With DFT (r2SCAN), we obtain for the recoil ejection of H from the surface of germanium (100) (clean p(2×2) asymmetric-dimer starting surface, HCl uptake 1.6 nm⁻²) (H atom 0.51 Å below the topmost atom, with 1 H-Ge bond to the surface, recoil along the outward surface normal, 1.28 nm² cell, 0 K) a length of its H-Ge bond to the surface (before the kick) of 1.54 Å and a Bader charge of the kicked H (before the kick) of -0.25 e.